Calculated properties

Task: estimate the r2SCAN result for an O atom (bonded to 1 In and 2 Ga; 3.73 Å from the defect) at an O vacancy holding one H (charge -1; as H on metal; the missing O was bonded to 1 In and 2 Zn; nearest metals In at 1.7 Å, Zn at 1.8 Å, Zn at 1.9 Å, Zn at 2.5 Å and Zn at 3.2 Å) in low-density amorphous InGaZnO4 (5.24 g/cm³) (remark: such values missed their lab check; a learned potential made the glass; metals trap two of the electrons, and in HSE06 such forms are almost never as stable as charge +1).
Answer: electric quadrupole coupling constant C_Q of the O-17 nucleus -5.09 MHz and asymmetry parameter of the nuclear quadrupole interaction 0.29